Simulation summary

Mg4Zn3 (space group No. 148), Li atom occupying a Mg lattice site (next to 8 Mg and 6 Zn), 1 in 16 by r²SCAN+rVV10+SOC → D(E) averaged from about 0.4 eV below to about 0.4 eV above EF 0.277 states/eV per atom
GaAlAsSb (space group Pmc21), (110) surface, 14.4 Å film by WC (remark: doubtful: it includes the strain energy of another functional's geometry) → surface energy γ 0.6 J/m2
BaSnNb2O8 (space group No. 2), neutral Nb vacancy, 36-atom cell, from the pure elements by BLYP (remark: doubtful: it includes the strain energy of another functional's geometry) → E_f 13.0 eV
NbPtB (space group No. 63), neutral O interstitial, 30-atom cell by hybrid DFT (HSE06) → D(E) averaged from about 0.4 eV below to about 0.4 eV above EF 0.279 states/eV per atom